Within HSE06, BaCaHgP2 (space group P1) (P1 order with 57% unlike pairs) (remark: doubtful: it includes the strain energy of another functional's geometry) is found to have an energy relative to the Cmc21 order of 50.21 meV/atom. Within vdW-DF-C09, InSbTe3 (space group Cm) (remark: doubtful: it includes the strain energy of another functional's geometry) is found to have an energy relative to the Cmc21 order of 2.042 meV/atom. Within PET-MAD-S 1.6 (machine-learned potential), NaSnBr3 (space group P1) (Cm order with 57% unlike pairs) (remark: doubtful: it includes the strain energy of another functional's geometry) is found to have an energy relative to the Cmc21 order of 2.048 meV/atom.